When Ba3Au8Sn3 (C2/m) is calculated with r²SCAN+SOC, the electronic DOS in a window of about ±0.4 eV centered on the Fermi energy is 0.400 states/eV per atom. We ran HSE12s on the point defect Ba_K (6-fold site) in potassium platinum phosphide K4PtP2 (R-3m) (1 in 16) (remark: doubtful: a missing or small moment may come from starting with too little spin, or none) and found that its electronic DOS in a window of about ±0.4 eV centered on the Fermi energy is 0.604 states/eV per atom. When a neutral Sn-on-Au antisite in AuSnSb (F-43m) (24-atom cell) is calculated with r²SCAN+D3(BJ), the electronic DOS in a window of about ±0.4 eV centered on the Fermi energy is 0.338 states/eV per atom. When the neutral point defect v_In (next to 3 Ag and 6 In) in Au3Ag3In2 intermetallic (P3m1) (32-atom cell) is calculated with r2SCAN meta-GGA, the electronic DOS in a window of about ±0.4 eV centered on the Fermi energy is 0.318 states/eV per atom. We ran r²SCAN+SOC on In substituting for Sn in NiCuSn4 (P4/mmm) (1 in 16) and found that its electronic DOS in a window of about ±0.4 eV centered on the Fermi energy is 0.369 states/eV per atom. We ran r²SCAN+D3(BJ) on a neutral Se vacancy (site 4 of 5) in TaSn4Se10 (P-3m1) (45-atom cell) (remark: doubtful: the cells may differ in a second way, such as a distortion that only some of them made, so their differences needn't come from the stated change) and found that its electronic DOS in a window of about ±0.4 eV centered on the Fermi energy is 0.119 states/eV per atom. When the neutral point defect v_Ga (5-fold site) in Y2Pt4InGa3 intermetallic (P-4m2) (30-atom cell) is calculated with HSE06 hybrid DFT, the electronic DOS in a window of about ±0.4 eV centered on the Fermi energy is 0.378 states/eV per atom. We ran rVV10 on As substituting for S (site 3 of 4) in Hf3NbS8 (P-3m1) (1 in 24) and found that its electronic DOS in a window of about ±0.4 eV centered on the Fermi energy is 0.361 states/eV per atom. When Hf2PdAg3 intermetallic (P4mm) is calculated with DFT-LDA, the electronic DOS in a window of about ±0.4 eV centered on the Fermi energy is 0.426 states/eV per atom. We ran HISS on InSb-IV (Cmcm) and found that its electronic DOS in a window of about ±0.4 eV centered on the Fermi energy is 0.255 states/eV per atom. When Zr2TiGe2 (P4/mbm) is calculated with WC, the electronic DOS in a window of about ±0.4 eV centered on the Fermi energy is 0.851 states/eV per atom. When the yttrium iron palladium silicide YFePdSi2 (I-4m2) is calculated with HSEsol, the electronic DOS in a window of about ±0.4 eV centered on the Fermi energy is 0.270 states/eV per atom. We ran DFT (PBEsol) on the point defect Cd_Pd (12-fold site) in LaPd8Cu4 intermetallic (C2/m) (1 in 16) and found that its electronic DOS in a window of about ±0.4 eV centered on the Fermi energy is 0.548 states/eV per atom. When the neutral point defect v_N (site 2 of 4) in zirconium titanium nitride Zr5Ti3N8 (Cmm2) (32-atom cell) is calculated with DFT (PBEsol), the electronic DOS in a window of about ±0.4 eV centered on the Fermi energy is 0.374 states/eV per atom. When Mo3Ir intermetallic (Pm-3n) is calculated with r2SCAN meta-GGA, the electronic DOS in a window of about ±0.4 eV centered on the Fermi energy is 1.048 states/eV per atom. We ran rev-vdW-DF2 on Ga substituting for Al (site 1 of 2) in Ti3TaAl4 (C2/m) (1 in 16) and found that its electronic DOS in a window of about ±0.4 eV centered on the Fermi energy is 0.760 states/eV per atom.